Task: estimate the LAK on r2SCAN geometries result for an O atom (bonded to 2 In, 1 Ga and 1 Zn; 2.87 Å from the defect) at an O vacancy holding one H (charge -1; as H on metal; the missing O was bonded to 2 In, 1 Ga and 1 Zn; nearest metals Zn at 2.1 Å, Ga at 2.2 Å, In at 2.6 Å, Ga at 3.2 Å and In at 3.2 Å) in amorphous InGaZnO4 of low density (4.75 g/cm³) (remark: such values missed their lab check; a learned potential made the glass; it may ionize in a larger cell; metals trap two of the electrons, and in HSE06 such forms are almost never as stable as charge +1; includes a lasting rearrangement of the glass).
Answer: C_Q(¹⁷O) 2.63 MHz